DFT results

Task: estimate the DFT-LDA result for gamma-titanium aluminide (P4/mmm, #123) (ε_[110] = +1%, uniaxial).
Answer: density of states within about 0.2 eV of the Fermi level 0.889 states/eV per atom, mean Fermi velocity 3.772 10⁵ m/s, Drude plasma energy (mean over directions) 4.988 eV, resistivity times mean free path, ρλ (mean over directions) 8.519 10⁻¹⁶ Ω m², energy relative to the unstrained cell 0.551 meV/atom and uniaxial stress, positive in tension 1.135 GPa